Within r²SCAN+rVV10, hydronium hydrogen sulfate [No. 19] is found to have a mean Bader effective charge Q_B of H of 0.68 e, a mean Bader effective charge Q_B of S of 4.07 e and a mean Bader effective charge Q_B of O of -1.36 e.
Hf5RuRh4 [No. 123] was studied in r2SCAN, where its mean Bader effective charge Q_B of Hf equals 1.60 e, its mean Bader effective charge Q_B of Ru equals -1.60 e and its mean Bader effective charge Q_B of Rh equals -1.61 e.
GdCuSn [No. 186] was studied in r2SCAN, where its mean Bader effective charge Q_B of Gd equals 1.48 e, its mean Bader effective charge Q_B of Cu equals -0.58 e and its mean Bader effective charge Q_B of Sn equals -0.91 e.
Cd2GeCl6 [No. 162] was studied in r²SCAN+rVV10, where its mean Bader effective charge Q_B of Cd equals 1.21 e, its mean Bader effective charge Q_B of Ge equals 1.17 e and its mean Bader effective charge Q_B of Cl equals -0.60 e.